[SevenNet-l3i5 (machine-learned potential)] Ca3ZnO4 (P4/mmm) (remark: without LO-TO splitting): highest optical phonon frequency at Γ = 562 cm^-1
[MEAM (force field)] Mn2CoNi (P4/mmm) (remark: doubtful: it relaxed to a cell whose proportions differ from the given one's by over 8%; without LO-TO splitting): highest optical phonon frequency at Γ = 277 cm^-1
[MACE-MPA-0 (machine-learned potential)] PbAl2HfO6 (P4/mmm, No. 123) (remark: without LO-TO splitting): highest optical phonon frequency at Γ = 841 cm^-1
[PBEsol] LaOF (P4/nmm) (remark: without LO-TO splitting): highest optical phonon frequency at Γ = 493 cm^-1